Calculated properties

Compound  Case  Functional  Remark  Energy of the adsorbed products relative to the separated reactants [eV]
fluorine-functionalized amorphous HfO2 at a coverage of 6.7 F/nm²  reaction Hf(NMe2)4 → Hf(NMe2)3* + NMe2* (Hf(NMe2)4 = tetrakis(dimethylamido)hafnium), 1.19 nm² cell  r²SCAN+rVV10  not checked against measurements; one patch of a glass that a learned potential made; the slab has a lower form  -3.01